{"formula": "(11-20)-oriented ordered Sr0.5Ca0.5CuP surface", "sg": "P-3m1", "case": "8.0 Å thick film", "xc": "N12", "remark": "doubtful: it includes the strain energy of another functional's geometry", "surface energy per unit area [J m⁻²]": 0.97}
{"formula": "(100)-oriented V8Mo4Cr surface", "sg": "C2/m", "case": "8.5 Å thick film", "xc": "WC", "remark": "doubtful: it includes the strain energy of another functional's geometry", "surface energy per unit area [J m⁻²]": 3.40}
{"formula": "Hg2SeTe", "sg": "P-4m2", "case": "(100) surface, 11.2 Å film", "xc": "DFT-LDA", "remark": "doubtful: it includes the strain energy of another functional's geometry", "surface energy per unit area [J m⁻²]": 0.27}
{"formula": "Ru2Rh", "sg": "P-3m1", "case": "(10-10) surface, 9.3 Å film", "xc": "DFT-LDA", "remark": "doubtful: it includes the strain energy of another functional's geometry", "surface energy per unit area [J m⁻²]": 3.46}
{"formula": "VW", "sg": "Fd-3m", "case": "(001) surface, 12.2 Å film", "xc": "GGA-PBEsol", "surface energy per unit area [J m⁻²]": 3.79}
{"formula": "Heusler TiPd2Al", "sg": "Fm-3m", "case": "(110) surface, 6.6 Å film", "xc": "GGA-PBEsol", "surface energy per unit area [J m⁻²]": 1.64}
{"formula": "(001)-oriented RbBS3 surface", "sg": "P21/c", "case": "8.4 Å thick film", "xc": "MACE-MPA-0+D3(BJ) (machine-learned potential)", "surface energy per unit area [J m⁻²]": 0.49}
{"formula": "(001)-oriented nickel diantimonide surface", "sg": "Pa-3", "case": "12.4 Å thick film", "xc": "DFT-LDA", "remark": "doubtful: it includes the strain energy of another functional's geometry", "surface energy per unit area [J m⁻²]": 0.67}
{"formula": "(100)-oriented LaAu2Ag2 surface", "sg": "I4/mmm", "case": "6.0 Å thick film", "xc": "HISS", "remark": "doubtful: it includes the strain energy of another functional's geometry", "surface energy per unit area [J m⁻²]": 1.01}
{"formula": "MgNi2Ga", "sg": "P4/mmm", "case": "(110) surface, 8.3 Å film", "xc": "r2SCAN meta-GGA", "surface energy per unit area [J m⁻²]": 1.23}
{"formula": "(11-20)-oriented CsZnAs surface", "sg": "P-6m2", "case": "4.2 Å thick film", "xc": "r²SCAN+SOC", "surface energy per unit area [J m⁻²]": 0.30}
{"formula": "CaFe2SiP", "sg": "I4mm", "case": "(100) surface, 3.9 Å film", "xc": "WC", "remark": "doubtful: it includes the strain energy of another functional's geometry", "surface energy per unit area [J m⁻²]": 2.00}